Calculated properties

crystal  symmetry  functional  average net Bader charge per Ba atom [e]  average net Bader charge per Al atom [e]  average net Bader charge per Bi atom [e]
Ba3Al2Bi4  C2/c  r2SCAN+rVV10  1.30  1.38  -1.67